Simulation summary

formula; space group; method; static dielectric constant ε0; experiment
Ba2LaO6Ta; C2/m; r²SCAN; 38.3; Ba(La0.5Ta0.5)O3 (alloy): static permittivity 37 (ceramic, microwave frequency)